Calculated properties

diamond cubic Si (space group Fd-3m), interstitial Li, in the lowest form on its migration path | r2SCAN meta-GGA (remark: this method missed its lab check) | triply degenerate eigenvalue of the elastic dipole tensor (q = +1, EF = Ev, > 0 for dilatation of the crystal): 3.9 eV